Crystal & Space group & System & Method & Remark & Result & experimental value \\
\hline
cubic TiFeNiAl & F-43m & +4.5% biaxial strain in the (001) plane & DFT-r2SCAN & - & lowest optical phonon at the zone centre (negative if imaginary) 184.8 cm⁻¹ & - \\
cubic Mg7Zn & Fm-3m & - & DFT-PBEsol & - & volume 21.3 Å³/atom & - \\
trigonal WSi2C3 & P3m1 & - & DFT-PBEsol & - & density of states within about 0.2 eV of the Fermi level 0.263 states/eV per atom; Drude plasma energy (mean over directions) 2.848 eV; Drude plasma energy (in the basal plane) 3.236 eV; Drude plasma energy (along c) 1.843 eV; resistivity times mean free path, ρλ (mean over directions) 23.09 10⁻¹⁶ Ω m²; resistivity times mean free path, ρλ (in the basal plane) 18.12 10⁻¹⁶ Ω m² & - \\
trigonal Mg2VI6 & P-31m & - & vdW-DF2 & - & largest spin moment on one atom 2.618 μB & - \\
orthorhombic MgO & Cmc21 & - & DFT-PBEsol & - & elastic constant C44 61.84 GPa; highest zone-centre vibration of the computed cell 543.6 cm⁻¹; Poisson's ratio (Hill average) 0.339; longitudinal speed of sound in a polycrystal 7.739 km/s; transverse speed of sound in a polycrystal 3.824 km/s; elastic Debye temperature 560.9 K & MgO (Fm-3m): Poisson's ratio = 0.175, Debye temperature = 950 K (calorimetric, from low-temperature heat capacity); MgO (periclase, Fm-3m): longitudinal speed of sound = 9.7 km/s (298 K, isotropic aggregate (VRH)); MgO (rock salt, Fm-3m): transverse speed of sound = 6.051 km/s (298 K, Hill average from single-crystal constants, ultrasonic pulse) \\
Cs2Rb2Mg3CdP4 & Fmm2 & - & DFT-r2SCAN & - & volume 28.3 Å³/atom & - \\
hexagonal FeGa2Si & P63/mmc & on the lattice of FeAl2Si & PET-OMat-S (machine-learned potential) & - & lowest optical phonon at the zone centre (negative if imaginary) 93.11 cm⁻¹ & - \\
Sc4AuCu3 & P4/mmm & on the lattice of Sc4AuZn3 & DFT-r2SCAN & - & computed band gap 0.00 eV & - \\
monoclinic K2CdGeS4 & C2 & - & PET-OMAD-S+D3(BJ) (machine-learned potential) & without LO-TO splitting & top optical phonon 385 cm-1 & - \\
tetragonal MgZr2Rh & P4mm & at 6 GPa & HISS & - & density of states within about 0.2 eV of the Fermi level 0.360 states/eV per atom; mean Fermi velocity 5.032 10⁵ m/s & - \\
cubic ScIr2Ga & Fm-3m & +2% biaxial strain in the (110) plane & DFT-PBEsol & - & computed band gap 0.00 eV & - \\
hexagonal NbPdGe & P-6m2 & - & SCAN+rVV10 & - & energy of formation -0.51 eV/atom & - \\
rhombohedral HInS2 & R3m & - & DFT-r2SCAN & - & mean electron mass 0.25 m_e & - \\
monoclinic BaSr3Sn2Te6 & Cm & - & DFT-PBEsol & - & longitudinal speed of sound in a polycrystal 3.464 km/s; transverse speed of sound in a polycrystal 1.962 km/s; elastic Debye temperature 197.5 K & - \\
rhombohedral SrPtAuZn & R3m & - & MACE-MPA-0 (machine-learned potential) & - & shear modulus (Hill average) 26.48 GPa; Young's modulus (Hill average) 69.57 GPa; elastic constant C11 115.2 GPa; elastic constant C12 54.72 GPa; elastic constant C13 36.27 GPa; elastic constant C33 86.15 GPa & - \\
tetragonal CuAg2VTe4 & P-42m & - & DFT (LDA) & - & computed band gap 0.38 eV & - \\
B2 CoGa & - & +3% biaxial strain in the (111) plane, other dimensions held & WC & - & computed band gap 0.00 eV & - \\
cubic IrAsSe & P213 & - & SCAN & - & computed band gap 1.63 eV & - \\
monoclinic LaYTl2TeS3 & Pm & - & PET-MAD-S 1.6 (machine-learned potential) & - & transverse speed of sound in a polycrystal 1.708 km/s; elastic Debye temperature 181.2 K & - \\
monoclinic Ir2SbAsSe2 & P21 & -0.75% uniaxial strain along [001] & DFT (LDA) & - & computed band gap 0.90 eV & - \\
rhombohedral InGa3As2Sb2 & R3m & - & DFT-PBEsol & - & energy of formation -0.17 eV/atom & - \\
CaMg5N4 & C2 & - & r2SCAN+D4 & - & mean electronic relative permittivity 5.637; long-wavelength refractive index (mean over directions) 2.374 & - \\
orthorhombic MnIr2 & Cmmm & +3.6% uniaxial strain along [010] & DFT-r2SCAN & - & lattice constant a 3.792 Å; lattice constant b 12.04 Å; lattice constant c 3.713 Å; density 17.22 g/cm³; mean distance to the nearest neighbour 2.654 Å; shortest distance from Ir to its first shell of neighbours 2.653 Å & - \\
monoclinic Ag3GaP2O8 & C2/m & - & DFT-r2SCAN & - & mean electron mass 0.49 m_e & - \\
monoclinic CuCdAlSe3 & Cm & - & PET-MAD-S 1.6 (machine-learned potential) & - & lowest optical phonon at the zone centre (negative if imaginary) 46.82 cm⁻¹; mean lattice thermal conductivity at 300 K 3.883 W/(m K); mean lattice thermal conductivity at 300 K with a single isotope of each element 3.917 W/(m K) & - \\
tetragonal Mg2Pd & I4/mcm & - & DFT (LDA) & doubtful: it includes the strain energy of another functional's geometry & energy of formation -0.54 eV/atom & - \\
rhombohedral SrMgCuGa & R3m & - & DFT-PBEsol & - & bulk modulus 39 GPa & - \\
hexagonal SrPd2In & P63/mmc & +1% uniaxial strain along [11-20], other dimensions held & DFT-HSE06 & - & lowest optical phonon at the zone centre (negative if imaginary) 34.83 cm⁻¹ & - \\
trigonal Cu2AlSi2 & P-3m1 & - & DFT-r2SCAN & without LO-TO splitting & top optical phonon 311 cm-1 & - \\
cubic InGa2Sn & Fm-3m & - & DFT-PBEsol & - & energy of formation 0.03 eV/atom & - \\
trigonal GaBP2 & P3m1 & -1.5% biaxial strain in the (0001) plane & DFT-r2SCAN & - & volume 15.4 Å³/atom & - \\
trigonal InAl2PN2 & P3m1 & - & PET-MAD-S 1.6 (machine-learned potential) & - & volume 15.0 Å³/atom & - \\